Formula, Space group, Functional, Mean bond length between the Na site and its 12 nearest neighbours [Å]
NaMoW2Se3, P21/m, r2SCAN, 3.417